{"formula": "V_S–H complex near the a-Al2O3/1L-MoS2 interface", "case": "within 1L MoS2, 1.5 Å away from interface no. 1", "xc": "HSE06+D3(BJ)", "remark": "one site in one model; not checked against measurements", "binding energy (positive if bound) relative to interstitial H 1.0 Å into the amorphous Al2O3 (Fermi level at mid-gap of monolayer MoS2) [eV]": -0.69, "binding energy (positive if bound) relative to interstitial H 1.0 Å into the amorphous Al2O3 (Fermi level at the CBM of monolayer MoS2) [eV]": 0.33}